{"compound": "LaNiZnGa2", "space_group": "Imm2", "method": "r2SCAN meta-GGA", "DOS at the Fermi level [per eV per atom]": 0.55}
{"compound": "As3 Mg1 Rh6 Si1", "space_group": "P-6m2", "method": "r2SCAN meta-GGA", "DOS at the Fermi level [per eV per atom]": 0.43}
{"compound": "Mg5Zn3", "space_group": "P63/mcm", "method": "r2SCAN meta-GGA", "DOS at the Fermi level [per eV per atom]": 0.25}
{"compound": "Ag12 Al1 Au6", "space_group": "R-3", "method": "r2SCAN meta-GGA", "DOS at the Fermi level [per eV per atom]": 0.31}
{"compound": "Sc2Pt2Ge3", "space_group": "Cmcm", "method": "r2SCAN meta-GGA", "DOS at the Fermi level [per eV per atom]": 0.33}
{"compound": "Hf1 Ru1 Ti2", "space_group": "Immm", "method": "r2SCAN meta-GGA", "DOS at the Fermi level [per eV per atom]": 1.00}
{"compound": "Ta3 W1 Zr2", "space_group": "R-3m", "method": "r2SCAN meta-GGA", "DOS at the Fermi level [per eV per atom]": 1.48}
{"compound": "Bi1 Pd4 Pt1", "space_group": "C2/m", "method": "r2SCAN meta-GGA", "DOS at the Fermi level [per eV per atom]": 0.52}
{"compound": "P2 Th1", "space_group": "Pnma", "method": "r2SCAN meta-GGA", "DOS at the Fermi level [per eV per atom]": 0.11}
{"compound": "Ag5 Br12 Rh1", "space_group": "C2/m", "method": "r2SCAN+rVV10", "DOS at the Fermi level [per eV per atom]": 0.71}
{"compound": "Hf6Zn6N", "space_group": "Fd-3m", "method": "r2SCAN meta-GGA", "DOS at the Fermi level [per eV per atom]": 0.80}
{"compound": "Al1 Hf5 In2", "space_group": "I4/mmm", "method": "r2SCAN meta-GGA", "DOS at the Fermi level [per eV per atom]": 0.82}
{"compound": "C2 Fe1 Sc1", "space_group": "P4/nmm", "method": "r2SCAN meta-GGA", "DOS at the Fermi level [per eV per atom]": 0.27}
{"compound": "Al9 Ir3 Y2", "space_group": "Cmcm", "method": "r2SCAN meta-GGA", "DOS at the Fermi level [per eV per atom]": 0.31}
{"compound": "Pa3 Pu1 Rb4 Se8", "space_group": "R-3m", "method": "r2SCAN+rVV10", "DOS at the Fermi level [per eV per atom]": 0.42}
{"compound": "Sc1 Y2 Zn2", "space_group": "Immm", "method": "r2SCAN meta-GGA", "DOS at the Fermi level [per eV per atom]": 0.94}
{"compound": "Cu2 La1 Sn2", "space_group": "P4/nmm", "method": "r2SCAN meta-GGA", "DOS at the Fermi level [per eV per atom]": 0.36}
{"compound": "Po2 Sc1 Tl1", "space_group": "R-3m", "method": "r2SCAN+rVV10", "DOS at the Fermi level [per eV per atom]": 0.016}
{"compound": "Ag6 Ca2 In1", "space_group": "P-3m1", "method": "r2SCAN meta-GGA", "DOS at the Fermi level [per eV per atom]": 0.40}
{"compound": "Ga4 Ni5 Zn1", "space_group": "P4/mmm", "method": "r2SCAN meta-GGA", "DOS at the Fermi level [per eV per atom]": 0.44}
{"compound": "FeRh4CuAl2", "space_group": "P4/mmm", "method": "r2SCAN meta-GGA", "DOS at the Fermi level [per eV per atom]": 0.39}
{"compound": "B2 Co5 Ga1 Mg2", "space_group": "P4/mbm", "method": "r2SCAN meta-GGA", "DOS at the Fermi level [per eV per atom]": 0.40}
{"compound": "YbPd3", "space_group": "Pm-3m", "method": "r2SCAN meta-GGA", "DOS at the Fermi level [per eV per atom]": 1.72}
{"compound": "Al1 Rh2 Sr2", "space_group": "Immm", "method": "r2SCAN meta-GGA", "DOS at the Fermi level [per eV per atom]": 0.47}
{"compound": "Al3 N1 Zr3", "space_group": "Fd-3m", "method": "r2SCAN meta-GGA", "DOS at the Fermi level [per eV per atom]": 0.47}
{"compound": "Am1 N3 P1", "space_group": "C222_1", "method": "r2SCAN meta-GGA", "DOS at the Fermi level [per eV per atom]": 0.11}
{"compound": "Tb1 Tl1", "space_group": "Pm-3m", "method": "r2SCAN meta-GGA", "DOS at the Fermi level [per eV per atom]": 0.68}
{"compound": "P1 Pd5 Tl1", "space_group": "P4/mmm", "method": "r2SCAN meta-GGA", "DOS at the Fermi level [per eV per atom]": 0.15}
{"compound": "Ce3 Pb5 Sn2", "space_group": "Cmmm", "method": "r2SCAN meta-GGA", "DOS at the Fermi level [per eV per atom]": 0.55}
{"compound": "Mn7 O48 P12 Sb1", "space_group": "P1", "method": "r2SCAN+U", "DOS at the Fermi level [per eV per atom]": 0.30}
{"compound": "Cu1 K1 Mn1 S1 Se2", "space_group": "Cmcm", "method": "r2SCAN meta-GGA", "DOS at the Fermi level [per eV per atom]": 0.34}
{"compound": "In1 Te2 Zr1", "space_group": "P-3m1", "method": "r2SCAN+rVV10", "DOS at the Fermi level [per eV per atom]": 0.40}